gaseous Ni(CO)2(NCMe)⁻, doublet, anion of: (acetonitrile)dicarbonylnickel by ωB97X-D3(BJ) -> net atomic charge of nickel in the Hirshfeld scheme -0.13 e, least positive Hirshfeld partial charge among the CO ligands -0.28 e, most positive stockholder (Hirshfeld) charge on a single carbon monoxide ligand -0.24 e, Hirshfeld group charge of the NCMe ligand -0.34 e, Ni Hirshfeld spin population 0.13, min. Hirshfeld spin on one CO ligand 0.28
gaseous Ni(OH)(dmamp)⁻, doublet, anion of: (1-dimethylamino-2-methyl-2-propoxo)(hydroxo)nickel by ωB97X-D3(BJ) -> net atomic charge of nickel in the Hirshfeld scheme -0.03 e, Hirshfeld charge of the hydroxo ligand -0.45 e, Hirshfeld charge on the 1-dimethylamino-2-methyl-2-propoxo ligand -0.52 e, Ni Hirshfeld spin population 0.94, OH ligand Hirshfeld spin population 0.02, Hirshfeld spin population on the 1-dimethylamino-2-methyl-2-propoxo ligand 0.04